First-principles data

1. Y2GeMoO8 in I-4: r²SCAN (remark: has imaginary modes) min. phonon freq. (imag. as negative) -44 cm⁻¹, phonon cut-off frequency ν_max 885 cm⁻¹, highest zone-center longitudinal optical phonon frequency 885 cm⁻¹
2. InSiSe3 in C2/m: r2SCAN+rVV10 (remark: has imaginary modes) min. phonon freq. (imag. as negative) -19 cm⁻¹, phonon cut-off frequency ν_max 462 cm⁻¹, highest zone-center longitudinal optical phonon frequency 462 cm⁻¹
3. SrSi(PO4)2 in C2/m: r²SCAN (remark: has imaginary modes) min. phonon freq. (imag. as negative) -40 cm⁻¹, phonon cut-off frequency ν_max 1268 cm⁻¹, highest zone-center longitudinal optical phonon frequency 1268 cm⁻¹
4. FeHf(SO4)3 in Cc: r2SCAN+U (remark: has imaginary modes) min. phonon freq. (imag. as negative) -25 cm⁻¹, phonon cut-off frequency ν_max 1359 cm⁻¹
5. YGaS3 in Ama2: r2SCAN+rVV10 (remark: has imaginary modes) min. phonon freq. (imag. as negative) -14 cm⁻¹, phonon cut-off frequency ν_max 428 cm⁻¹, highest zone-center longitudinal optical phonon frequency 428 cm⁻¹
6. Bi(SO3)F in P21/m: r²SCAN (remark: has imaginary modes) min. phonon freq. (imag. as negative) -42 cm⁻¹, phonon cut-off frequency ν_max 1038 cm⁻¹, highest zone-center longitudinal optical phonon frequency 1038 cm⁻¹
7. Sr4MnRuO8 in Cmmm: r2SCAN+U (remark: has imaginary modes) min. phonon freq. (imag. as negative) -152 cm⁻¹, phonon cut-off frequency ν_max 762 cm⁻¹
8. KNiH9C2O10 in P-1: r2SCAN+U (remark: has imaginary modes) min. phonon freq. (imag. as negative) -494 cm⁻¹, phonon cut-off frequency ν_max 3571 cm⁻¹, highest zone-center longitudinal optical phonon frequency 3571 cm⁻¹